Calculated properties

optB88-vdW//rev-vdW-DF2 gives the reaction Me-amd* → CH3NC(CH3)NCH2* + H* on Ni/Si-terminated NiSi(010) (axes b < a < c) (Me-amd: N,N'-dimethylacetamidinate) (remark: the same calculation in rev-vdW-DF2 missed its lab check; the barrier may be too low, as DFT didn't follow the whole path) an activation barrier from the adsorbed reactant of 1.22 eV. transition-state theory on r2SCAN+rVV10 gives the reaction O-Mn(iPr-amd)* + NH3 → O-Mn(NH2)* + HiPr-amd (co-reactant's ligand exchange; following O-H* + Mn(iPr-amd)2 → O-Mn(iPr-amd)* + HiPr-amd; the grafted Mn is bonded to one O and one OH of the surface; iPr-amd = N,N'-diisopropylacetamidinato) on hydroxylated α-cristobalite SiO<sub>2</sub>(101) with 4.9 single silanols per nm² (periodic surface cell, 1.63 nm²) (remark: this method missed its lab check on barriers; a barrierless path may exist) a log10 of the rate of crossing the barrier in s⁻¹ (from the gas at 1 Torr, per free site, 200 °C) of 2.0, a log10 of the rate of crossing the barrier in s⁻¹ (from the gas at 1 Torr, per free site, 300 °C) of 2.0, a log10 of the rate of crossing the barrier in s⁻¹ (from the gas at 1 Torr, per free site, 400 °C) of 2.0, a log10 of the rate constant of crossing the barrier in s⁻¹ (from the adsorbed state, 100 °C) of 1.7, a log10 of the rate constant of crossing the barrier in s⁻¹ (from the adsorbed state, 200 °C) of 3.9 and a log10 of the rate constant of crossing the barrier in s⁻¹ (from the adsorbed state, 300 °C) of 5.4. r2SCAN ΔSCF on r2SCAN+rVV10 geometries gives a surface O atom (bonded to Hf, and to Si of the adsorbate; accepting an H bond from O; 0.3 Å below the adsorbate-free surface's top heavy atom) beside the adsorbed product of the step O-H* + SiH2(NEt2)2 → O-SiH2(NEt2)* + HNEt2 on hydroxylated monoclinic HfO<sub>2</sub>(-111) slab carrying 2.3 terminal OH groups, 2.3 bridging OH groups and 2.3 H<sub>2</sub>O molecules per square nanometer of surface (coverage = 0.76/nm2) (remark: its lab check passed, but had no case like this; the product may have lower forms) a core-level O 1s binding energy (from the vacuum level of the adsorbate-free surface, calibrated to one measured line) of 535.56 eV, a core-level O 1s binding-energy shift (relative to the substrate's own line) of 0.82 eV, an initial-state part of the O 1s shift (relative to the substrate's own line) of 0.15 eV and a final-state (screening) part of the O 1s shift (relative to the substrate's own line) of 0.67 eV. binary-encounter-Bethe (BEB) theory on G0W0 levels//ωB97X-D3(BJ) gives gaseous Al(iPr)3 (name: triisopropylaluminium) (remark: not checked against measurements) an electron energy at the peak of the ionization cross section of 69 eV. harmonic transition-state theory on RPBE//rev-vdW-DF2 predicts that the reaction SiH2I2* → SiHI2* + H* on Si-terminated NbSi2(10-12) precovered with 16.3 F per nm² (1.53 nm² cell) (remark: the layer has a lower arrangement that the search missed; the surface itself rearranges; the layer rearranges into a higher form than its reference, and a lower one may exist; may include a further rebuilding of the surface; only an estimate, as no saddle converged) has a log10 of the reaction probability per collision from the gas (300 °C, if the layer doesn't block it) of -28.8. r2SCAN+rVV10 gives polar orthorhombic (Pca21) ZrO2 with In on 6.25% of the cation sites and compensating vacancies on 1.56% of the O sites ((001) film at -2% biaxial strain, one quasi-random Zr30In2O63 cell, uniform polarization reversal with oxygen crossing the cation planes, through Pbcm) (remark: this method missed its lab check; real films switch at far lower fields) an intrinsic coercive field from the path's steepest slope (forward) of 17.6 MV/cm and an intrinsic coercive field from the path's steepest slope (backward) of 16.5 MV/cm. HSE gives the V<sub>In</sub>–Ga<sub>Zn</sub> complex in ZnGaInO<sub>4</sub> (space group P2/m) (ordered-cation cell, In site, coordination number 6 (O), d<sub>avg</sub> = 2.19 Å, M = 2 μB (q = +2), M = 1 μB (q = +1)) (remark: the same atoms are lower as another defect; such energies were too low in their lab check) a vertical emission energy if radiative (electron capture at charge +2) of 1.22 eV and a vertical photoionization energy (hole release from charge +2) of 1.80 eV. RPBE ΔSCF on r2SCAN+rVV10 geometries predicts that an O atom (in C3NiO3; bonded to C; O-C 1.17 Å; one of 2 alike) of the adsorbed product of the step Ni(CO)4 → Ni(CO)3* + CO* on bare (111)-oriented rhodium surface (coverage = 1.01/nm2) (remark: not checked against measurements; the product may have lower forms) has a core-level O 1s binding-energy shift (relative to O bonded to C in gaseous Ni(CO)4, after adding the adsorbate-free surface's work function) of -3.89 eV. HSE06 on r2SCAN+rVV10 geometries predicts that a free-standing (100) slab of antipolar orthorhombic (Pbca) Hf<sub>0.5</sub>Zr<sub>0.5</sub>O<sub>2</sub> with 6 cation layers (indices in the a, b, c = 10.0, 5.2, 5.1 Å setting, Hf/Zr alternating plane by plane, after adsorption of 1 HCl per side per 27 Å² cell) (remark: not checked against measurements; sensitive to the arrangement of H; the k-mesh can miss a band edge) has an ionisation energy (mean of both faces) of 8.35 eV, an electron affinity (mean of both faces) of 3.37 eV and a theoretical band gap (counting any surface states) of 4.98 eV. r²SCAN predicts that a Ga atom (bonded to 5 O; to 4 O without the defect; 3.95 Å from the defect) at an O vacancy (charge +2; the missing O was bonded to 2 Ga and 1 Zn; nearest metals Zn at 2.2 Å, Ga at 2.9 Å, Ga at 3.4 Å, Ga at 3.4 Å and Zn at 3.4 Å) in a-GaZnO (Ga:Zn = 2:1) (remark: not checked against measurements; a learned potential made the glass; includes a lasting rearrangement of the glass; without the cell's charged background, about 0.2 eV higher per unit of positive charge; with the core hole its sign may differ) has an initial-state Ga 1s binding-energy shift (relative to its element's mean in the defect-free film) of -0.20 eV and an initial-state Ga 1s binding-energy shift (relative to the same atom without the defect) of -0.10 eV. HSE06 ΔSCF predicts that a Si atom (bonded to 3 O at 1.62 to 1.63 Å and 1 Si at 2.37 Å; 1.2 Å from the defect's centre; 5.2 Å into the amorphous SiO2 from the interface) at an O vacancy (charge 0; 5.7 Å into the amorphous SiO2 from the interface) in a stack of amorphous SiO2 on amorphous InGaZnO4 (model 2) (remark: atoms' shifts narrowly missed their lab check; one small model of the interface; the frozen core made Si's shifts 12% too large in test molecules) has a core-level Si 2p binding-energy shift (relative to the mean line inside the amorphous SiO2 without the defect) of -0.65 eV. binary-encounter-Bethe (BEB) theory on G0W0 levels//ωB97X-D3(BJ) predicts that gaseous GaS (name: gallium monosulfide) (remark: not checked against measurements) has an electron energy at the peak of the ionization cross section of 58 eV. r2SCAN+rVV10 predicts that a single Ag adatom on bare β-Si3N4(0001) (remark: it lies within the top layers, so is no ordinary adatom; the surface is metastable, as it has a lower form) has a distance to the nearest N atom (at its lowest site) of 2.30 Å, a height above the clean surface's outermost atom (at its lowest site) of 0.25 Å, a Bader charge (at its lowest site) of 0.48 e and a magnitude of its Hirshfeld spin moment (at its lowest site) of 0.06 μB. r²SCAN gives Al diffusion along the coincidence interface of Rh(111) with Ti-terminated TiN(111) (matched at 16:13 surface cells, rotated by 13.9°, TiN strained by -0.4% and -0.4%) (remark: this method missed its lab check; an idealized interface; metastable, as the host can rebuild around the defect) a segregation energy from its most stable site in bulk Rh (negative if bound) of 0.02 eV. r²SCAN gives a Zn atom (bonded to 5 O; 3.16 Å from the defect) at an O vacancy holding one H (charge -1; as H on metal; the missing O was bonded to 3 In; nearest metals In at 1.9 Å, In at 2.2 Å, In at 2.2 Å, Zn at 3.5 Å and Zn at 3.5 Å) in amorphous In-Ga-Zn oxide (In:Ga:Zn = 3:1:2) (remark: not checked against measurements; a learned potential made the glass; it may ionize in a larger cell; metals trap two of the electrons, and in HSE06 such forms are almost never as stable as charge +1; includes a lasting rearrangement of the glass; without the cell's charged background, about 0.2 eV higher per unit of positive charge; with the core hole its sign may differ) an initial-state Zn 1s binding-energy shift (relative to its element's mean in the defect-free film) of 0.07 eV and an initial-state Zn 1s binding-energy shift (relative to the same atom without the defect) of -0.01 eV. r2SCAN+rVV10 gives tetragonal (P42/nmc) Hf0.5Zr0.5O2 with Sc on 12.5% of the cation sites and compensating vacancies on 3.12% of the O sites (clamped to the polar phase's (111) plane at -2% biaxial strain, in its own lowest orientation, one quasi-random Hf14Zr14Sc4O62 cell) (remark: this method missed its lab check; the polar phase is strongly distorted) an energy relative to the polar Pca21 film of -5.0 meV per formula unit. r2SCAN with half a core hole gives an O atom (neighbours Ga at 1.87 Å (which has 4 O), Zn at 1.88 Å (3 O), In at 2.07 Å (5 O); 3.83 Å from the defect) at an O vacancy (charge 0; the missing O was bonded to 2 In, 1 Ga and 1 Zn; nearest metals In at 1.8 Å, Zn at 1.9 Å, In at 2.3 Å, Zn at 3.2 Å and Ga at 3.2 Å) in amorphous In-Ga-Zn oxide (In:Ga:Zn = 1:3:2) (1 eV broadening, energy scale calibrated to ZnO's measured peak) (remark: such values missed their lab check; a learned potential made the glass; includes a lasting rearrangement of the glass) an onset of the O K-edge absorption (where the cross-section reaches 0.25 Mb) of 531.99 eV, a centroid of the O K-edge absorption (over 528 to 548 eV) of 539.17 eV, a peak energy of the O K-edge absorption (1st of 5 peaks) of 533.7 eV, a peak energy of the O K-edge absorption (2nd of 5 peaks) of 537.7 eV, a peak energy of the O K-edge absorption (3rd of 5 peaks) of 539.2 eV and a peak energy of the O K-edge absorption (4th of 5 peaks) of 544.0 eV. transition-state theory on RPBE//r2SCAN+rVV10 predicts that the ligand transfer O* + CF4 → O-CF3* + F*, which hands F to a top Al atom (originally bonded to 3 O) on clean amorphous Al<sub>2</sub>O<sub>3</sub> surface (1.11 nm^2 surface supercell) (remark: not checked against measurements; one patch of a glass that a learned potential made) has a log10 of the rate of crossing the barrier in s⁻¹ (from the gas at 1 Torr, per free site, 150 °C) of -17.2, a log10 of the rate of crossing the barrier in s⁻¹ (from the gas at 1 Torr, per free site, 250 °C) of -13.5 and a log10 of the rate of crossing the barrier in s⁻¹ (from the gas at 1 Torr, per free site, 350 °C) of -10.9. r2SCAN ΔSCF on r2SCAN+rVV10 geometries gives an O atom (bonded to C, and to Ga of the surface; accepting an H bond from O) of intact adsorbed HCOOH on hydroxylated β-Ga2O3(010), with 5.8 terminal OH and 5.8 bridging OH per nm² (coverage 0.73 per nm²) (remark: its lab check passed, but had no case like this; partly dissociated, with a bond stretched by over 18%; at best metastable, as a reacted form is lower) a core-level O 1s binding energy (from the vacuum level of the adsorbate-free surface, calibrated to one measured line) of 537.82 eV, a core-level O 1s binding-energy shift (relative to the substrate's own line) of 2.08 eV, an initial-state part of the O 1s shift (relative to the substrate's own line) of 1.11 eV and a final-state (screening) part of the O 1s shift (relative to the substrate's own line) of 0.97 eV. harmonic transition-state theory on RPBE//rev-vdW-DF2 predicts that Mo(CH<sub>2</sub>CHCH<sub>2</sub>)<sub>4</sub>* → Mo(CH<sub>2</sub>CHCH<sub>2</sub>)<sub>3</sub>(CH<sub>2</sub>CHCH)* + H* on Mo(110) precovered with 9.1 NH/nm² (cell cross-section 1.75 nm^2) (remark: the layer rearranges into a higher form than its reference, and a lower one may exist; the layer has a lower arrangement that the search missed; a lower path may have been missed; may be too fast, as any rise to the separated fragments isn't counted; the reactant is unbound in this method, so this means little) has a log10 of the forward rate constant in s⁻¹ (200 °C) of 4.3, a log10 of the forward rate constant in s⁻¹ (300 °C) of 5.9 and a log10 of the forward rate constant in s⁻¹ (400 °C) of 7.1. r2SCAN+rVV10//rev-vdW-DF2 gives the surface reaction SiH<sub>2</sub>Cl<sub>2</sub>_ad → SiHCl<sub>2</sub>_ad + H_ad on Si-terminated WSi<sub>2</sub>(112) (tetragonal phase) in the presence of 14.5 coadsorbed O per nm² (cell cross-section 1.24 nm^2) (remark: not checked against measurements; the surface itself rearranges; it may split as it lands; the layer rearranges into a higher form than its reference, and a lower one may exist; an adsorbed state may be short-lived; the layer rearranges into a lower form than its reference; the layer has a lower arrangement that the search missed; may include a further rebuilding of the surface) a reaction energy (each species adsorbed separately) of 0.55 eV. r2SCAN + T-matrix and Boltzmann transport predicts that a F<sub>i</sub> center in 4H-SiC (space group P6<sub>3</sub>mc) (polytype 4H, defect charge +1, defect conc. 1E20/cm3, excl. free-carrier scattering) (remark: this method missed its lab check on dopants that give free carriers; the defect's scattering is probably a little low; rough, as an atom is too loosely held to be harmonic) has a mean phonon-defect scattering rate from the force-constant change alone (2 THz) of 0.050 ns⁻¹, a mean phonon-defect scattering rate from the force-constant change alone (3 THz) of 0.40 ns⁻¹, a mean phonon-defect scattering rate from the force-constant change alone (4 THz) of 4.0 ns⁻¹, a mean phonon-defect scattering rate from the force-constant change alone (6 THz) of 62 ns⁻¹, a mean phonon-defect scattering rate from the force-constant change alone (8 THz) of 100 ns⁻¹ and a mean phonon-defect scattering rate from the force-constant change alone (12 THz) of 66 ns⁻¹. r²SCAN predicts that diffusion of the interstitial O along the coincidence interface of tetragonal WSi2(110) with Ta-terminated WC-type TaN(0001) (4:9 surface unit cells, twist angle 0.2°, in-plane strain in TaN of 3.1% and 2.3%) (remark: this method missed its lab check; an idealized interface) has a migration barrier (along [-111]) of 2.59 eV, a migration barrier (in the plane, perpendicular to [-111]) of 2.59 eV, a migration barrier in the easiest direction minus the bulk's of 1.64 eV and a migration barrier in the easiest direction minus the bulk's, plus the segregation energy of -2.78 eV. r2SCAN+rVV10 gives the ligand transfer F* + SOCl2 → Cl* + SOFCl, which hands Cl to a top Al atom (originally bonded to 5 F) on α-AlF3(01-12) at its fivefold site (1.92 nm² cell) (remark: the ligand ends on another atom) a zero-point correction to the reaction energy (from the separated reactants to the separated products) of 0.00 eV. r2SCAN+rVV10 gives rutile-structured TiO<sub>2</sub> with Ti-site co-substitution of 1 In and 1 P per 16-f.u. supercell (lowest-energy arrangement identified, zero stress, space group Cm (No. 8), axes of the ideal rutile cell with a ≤ b) (remark: this method missed its lab check; the cell is polar, so this may be a frozen ferroelectric's response; undoped rutile TiO2 comes out much too soft) a soft-mode frequency along a of 46 cm-1, a soft-mode frequency along b of 46 cm-1, a soft-mode frequency along c of 108 cm-1, a soft-mode share of the ionic permittivity along a of 0.58, a soft-mode share of the ionic permittivity along b of 0.58 and a soft-mode share of the ionic permittivity along c of 0.12. HISS gives a F<sub>O</sub> center in α-quartz GeO<sub>2</sub> (overall spin moment 1 μB when the defect charge is 0, 0 μB when it is -1, metastable arrangement when it is 0) (remark: one charge is never the lowest (negative U); it has rearranged away from the named sites; one vibration describes it poorly; such values missed their lab check) a Huang Rhys factor (charge 0, from the geometry of charge -1) of 140, an effective phonon energy (charge 0, along the 0/-1 configuration coordinate) of 17 meV, a Huang Rhys factor (charge -1, from the geometry of charge 0) of 90, an effective phonon energy (charge -1, along the 0/-1 configuration coordinate) of 26 meV and an emission width at 0 K (hole capture at charge -1) of 0.50 eV. rev-vdW-DF2 gives the band of the rock of CH3 bonded to N (mixed with the antisymmetric N-C stretch of CH3 bonded to N; the 3rd highest in wavenumber of 3 such; 2 modes per cell) at the reacting site after the step SiMe3* → SiMe2* + Me* (earlier: SiMe3(NMe2) dissociates at its bond to NMe2) on Ru(0001) with no preadsorbed species (supercell cross-section 1.0 nm²) (remark: not checked against measurements; the product may have lower forms) an infrared intensity (per cell, field normal to the surface) of 0.0 km/mol. transition-state theory on PBEsol gives an isolated Sn adatom at a close-packed step edge of Nb(110) (remark: the same calculation in r2SCAN+rVV10 missed its lab check on barriers) a rate per path of descending the step by a hop (25 °C) of 0.00022 s⁻¹, a rate per path of descending the step by a hop (100 °C) of 0.36 s⁻¹, a rate per path of descending the step by a hop (250 °C) of 1600 s⁻¹ and a rate per path of descending the step by a hop (400 °C) of 170000 s⁻¹. harmonic transition-state theory on rev-vdW-DF2 gives the reaction Al(iPr-amd)I2* → Al(iPr-amd)I* + I* on Al/Cu-terminated η2-CuAl(001) (axes b < c < a) (iPr-amd: N,N'-diisopropylacetamidinate) (remark: this method missed its lab check on barriers; no saddle, as the path falls straight to the products) a log10 of the forward rate constant in s⁻¹ (200 °C) of 12.5, a log10 of the forward rate constant in s⁻¹ (300 °C) of 12.5, a log10 of the forward rate constant in s⁻¹ (400 °C) of 12.5, a log10 of the backward rate constant in s⁻¹ (300 °C, per site at unit coverages) of 9.2 and a log10 of the reaction probability per collision from the gas (300 °C) of 0.0. optB88-vdW on rev-vdW-DF2 geometries gives an ordered monolayer of the amine C10H6F17N (R-NH2 → RNH2*, R = 1H,1H,2H,2H-perfluorodecyl) on bare (001)-oriented monoclinic ZrO<sub>2</sub> surface (coverage 1.86 molecules nm⁻², 1 per surface cell) (remark: this kind of calculation missed its lab check; such changes were mostly too negative; the surface may rebuild to a lower form) a change in work function on coating (the step in the vacuum level, with no band bending) of -0.54 eV. ωB97X-D3(BJ) predicts that the transition state of the gas-phase oxidative addition Ru(C2H5)Cp(CO) + HF → RuH(C2H5)CpF(CO) (singlet path) has a F-H distance (breaking bond) of 1.35 Å, a F-H Mayer bond order (breaking bond) of 0.28, a Ru-F distance (forming bond) of 2.13 Å, a Ru-F Mayer bond order (forming bond) of 0.45, a Ru-H distance (forming bond) of 1.61 Å and a Ru-H Mayer bond order (forming bond) of 0.59. HSE gives a Sc<sub>Mo</sub> center in 2H-MoTe<sub>2</sub> (space group P6<sub>3</sub>/mmc) (remark: less sure for a partly filled d or f shell; a charge may not be stable; not checked against measurements) a transition level above valence band (-2/-3) of 1.21 eV and a transition level below conduction band (-2/-3) of 0.00 eV.